## Mg2CdHg5S8 [I-42m]
rev-vdW-DF2 results
remark: doubtful: it includes the strain energy of another functional's geometry
mixing energy relative to MgCd3S4 and MgHg3S4 in the P-4m2 structure: 1.274 meV atom⁻¹